Computed values

Calculations on Ti2Pd2Zn3 in C2/m with r2SCAN yield a number of 3d electrons per titanium atom in filled states of 3.0, an occupied Ti 3d band center relative to the Fermi level of -1.98 eV, a number of 4d electrons per palladium atom in filled states of 9.3, an occupied Pd 4d band center relative to the Fermi level of -4.03 eV, a number of 3d electrons per zinc atom in filled states of 10 and an occupied Zn 3d band center relative to the Fermi level of -7.61 eV.

Calculations on Ba6Y2Ga4O15 in P2/c with r2SCAN yield a number of 5p electrons per barium atom in filled states of 5.9, a VBM-referenced center of mass of the occupied Ba 5p partial DOS of -10.44 eV, a number of 4d electrons per yttrium atom in filled states of 1.3, a VBM-referenced center of mass of the occupied Y 4d partial DOS of -2.02 eV, a number of 4s electrons per gallium atom in filled states of 0.5 and a VBM-referenced center of mass of the occupied Ga 4s partial DOS of -4.87 eV.

Calculations on Pt6Cu5Ge in Cmmm with r2SCAN yield a number of 4p electrons per germanium atom in filled states of 2.8 and an occupied Ge 4p band center relative to the Fermi level of -5.29 eV.

Calculations on Mn2Al13 in P-1 with r2SCAN yield a number of 3d electrons per manganese atom in filled states of 6.1, an occupied Mn 3d band center relative to the Fermi level of -2.21 eV, a number of 3p electrons per aluminum atom in filled states of 2.1 and an occupied Al 3p band center relative to the Fermi level of -4.22 eV.

With r²SCAN+rVV10, we obtain for La4IrSe3 in Cmmm a number of 5d electrons per lanthanum atom in filled states of 2.0, an occupied La 5d band center relative to the Fermi level of -3.01 eV, a number of 4f electrons per lanthanum atom in filled states of 0.2, an occupied La 4f band center relative to the Fermi level of -2.54 eV, a number of 5d electrons per iridium atom in filled states of 8.0 and an occupied Ir 5d band center relative to the Fermi level of -2.70 eV.

With r2SCAN, we obtain for Mn4BiSb3 in Pmm2 a number of 5s electrons per antimony atom in filled states of 1.8, an occupied Sb 5s band center relative to the Fermi level of -9.69 eV, a number of 5p electrons per antimony atom in filled states of 3.9 and an occupied Sb 5p band center relative to the Fermi level of -3.18 eV.

With r²SCAN+rVV10, we obtain for KIO2Cl2 in Cmcm a number of 3p electrons per potassium atom in filled states of 6.0, a VBM-referenced center of mass of the occupied K 3p partial DOS of -10.93 eV, a number of 5p electrons per iodine atom in filled states of 2.4, a VBM-referenced center of mass of the occupied I 5p partial DOS of -4.59 eV, a number of 3p electrons per chlorine atom in filled states of 5.5 and a VBM-referenced center of mass of the occupied Cl 3p partial DOS of -0.80 eV.

Calculations on RbTa3O6(SeO3)2 in P-3m1 with r2SCAN yield a number of 2p electrons per oxygen atom in filled states of 4.9 and a VBM-referenced center of mass of the occupied O 2p partial DOS of -2.46 eV.

With r²SCAN+rVV10, we obtain for YAgTe2 in P3m1 a number of 4d electrons per silver atom in filled states of 9.9, a VBM-referenced center of mass of the occupied Ag 4d partial DOS of -4.13 eV, a number of 4d electrons per yttrium atom in filled states of 1.9, a number of 5s electrons per tellurium atom in filled states of 1.7, a VBM-referenced center of mass of the occupied Te 5s partial DOS of -10.99 eV and a number of 5p electrons per tellurium atom in filled states of 4.7.

Calculations on RhSbTe in P213 with r2SCAN yield a number of 4d electrons per rhodium atom in filled states of 8.4, a VBM-referenced center of mass of the occupied Rh 4d partial DOS of -2.54 eV, a number of 5s electrons per antimony atom in filled states of 1.7, a VBM-referenced center of mass of the occupied Sb 5s partial DOS of -9.14 eV, a number of 5p electrons per antimony atom in filled states of 3.1 and a VBM-referenced center of mass of the occupied Sb 5p partial DOS of -3.07 eV.

Calculations on Ca5CuO6 in C2/m with r²SCAN+U yield a number of 3d electrons per copper atom in filled states of 9.3, a VBM-referenced center of mass of the occupied Cu 3d partial DOS of -3.40 eV, a number of 2p electrons per oxygen atom in filled states of 5.4 and a VBM-referenced center of mass of the occupied O 2p partial DOS of -1.45 eV.

Calculations on LaTa2N4 in Cmcm with r2SCAN yield a number of 2p electrons per nitrogen atom in filled states of 4.1 and an occupied N 2p band center relative to the Fermi level of -4.39 eV.

Calculations on Re3As7 in Im-3m with r2SCAN yield a number of 5d electrons per rhenium atom in filled states of 5.9, an occupied Re 5d band center relative to the Fermi level of -3.91 eV, a number of 4s electrons per arsenic atom in filled states of 1.7, an occupied As 4s band center relative to the Fermi level of -12.22 eV, a number of 4p electrons per arsenic atom in filled states of 3.3 and an occupied As 4p band center relative to the Fermi level of -4.90 eV.

Calculations on Sc4BiSbN in Cmcm with r2SCAN yield a number of 3d electrons per scandium atom in filled states of 1.8, an occupied Sc 3d band center relative to the Fermi level of -2.48 eV, a number of 6s electrons per bismuth atom in filled states of 1.6, an occupied Bi 6s band center relative to the Fermi level of -11.97 eV, a number of 6p electrons per bismuth atom in filled states of 4.0 and an occupied Bi 6p band center relative to the Fermi level of -3.45 eV.

With r²SCAN+rVV10, we obtain for C6H4Ag2N4 in P21/c a number of 4d electrons per silver atom in filled states of 9.7, a VBM-referenced center of mass of the occupied Ag 4d partial DOS of -3.30 eV, a number of 2p electrons per carbon atom in filled states of 2.8, a VBM-referenced center of mass of the occupied C 2p partial DOS of -5.36 eV, a number of 2p electrons per nitrogen atom in filled states of 3.4 and a VBM-referenced center of mass of the occupied N 2p partial DOS of -5.02 eV.

With r2SCAN, we obtain for ordered ScIn0.5Ga0.5 in Pmma a number of 4s electrons per gallium atom in filled states of 1.3, an occupied Ga 4s band center relative to the Fermi level of -6.71 eV, a number of 4p electrons per gallium atom in filled states of 2.4 and an occupied Ga 4p band center relative to the Fermi level of -2.64 eV.

With r²SCAN+U, we obtain for CuHg(SeO3)2 in P21/c a number of 3d electrons per copper atom in filled states of 9.2, a VBM-referenced center of mass of the occupied Cu 3d partial DOS of -3.17 eV, a number of 5d electrons per mercury atom in filled states of 9.9, a VBM-referenced center of mass of the occupied Hg 5d partial DOS of -4.72 eV, a number of 4p electrons per selenium atom in filled states of 2.1 and a VBM-referenced center of mass of the occupied Se 4p partial DOS of -4.77 eV.

With r2SCAN, we obtain for CuScSnSe2S in Cmcm a number of 3d electrons per copper atom in filled states of 9.7, a VBM-referenced center of mass of the occupied Cu 3d partial DOS of -2.36 eV, a number of 3d electrons per scandium atom in filled states of 1.7, a number of 5s electrons per tin atom in filled states of 1.9, a VBM-referenced center of mass of the occupied Sn 5s partial DOS of -6.07 eV and a number of 5p electrons per tin atom in filled states of 1.5.

Calculations on Hf2Co3CuAl2 in P3m1 with r2SCAN yield a number of 5d electrons per hafnium atom in filled states of 3.2, an occupied Hf 5d band center relative to the Fermi level of -2.36 eV, a number of 3d electrons per cobalt atom in filled states of 7.8, an occupied Co 3d band center relative to the Fermi level of -2.04 eV, a number of 3d electrons per copper atom in filled states of 9.6 and an occupied Cu 3d band center relative to the Fermi level of -3.63 eV.

Calculations on La3Au8Sn3 in C2/m with r2SCAN yield a number of 5d electrons per lanthanum atom in filled states of 2.2, an occupied La 5d band center relative to the Fermi level of -2.80 eV, a number of 4f electrons per lanthanum atom in filled states of 0.2, an occupied La 4f band center relative to the Fermi level of -2.19 eV, a number of 5d electrons per gold atom in filled states of 9.6 and an occupied Au 5d band center relative to the Fermi level of -4.76 eV.

Calculations on SrZnGaGe2 in I-4m2 with r2SCAN yield a number of 4s electrons per germanium atom in filled states of 1.5, an occupied Ge 4s band center relative to the Fermi level of -9.14 eV, a number of 4p electrons per germanium atom in filled states of 3.3 and an occupied Ge 4p band center relative to the Fermi level of -3.57 eV.

With r²SCAN+rVV10, we obtain for RbGeBr2F in P21/m a number of 4p electrons per bromine atom in filled states of 5.5, a VBM-referenced center of mass of the occupied Br 4p partial DOS of -1.64 eV, a number of 2p electrons per fluorine atom in filled states of 5.6 and a VBM-referenced center of mass of the occupied F 2p partial DOS of -4.08 eV.

With r2SCAN, we obtain for L12 PdCu3 in Pm-3m a number of 4d electrons per palladium atom in filled states of 9.5, an occupied Pd 4d band center relative to the Fermi level of -2.99 eV, a number of 3d electrons per copper atom in filled states of 9.8 and an occupied Cu 3d band center relative to the Fermi level of -2.51 eV.

Calculations on ordered CaGa0.5Al0.5 in P4/mmm with r2SCAN yield a number of 4s electrons per gallium atom in filled states of 1.6, an occupied Ga 4s band center relative to the Fermi level of -5.88 eV, a number of 4p electrons per gallium atom in filled states of 2.7, an occupied Ga 4p band center relative to the Fermi level of -1.49 eV, a number of 3p electrons per aluminum atom in filled states of 2.7 and an occupied Al 3p band center relative to the Fermi level of -1.52 eV.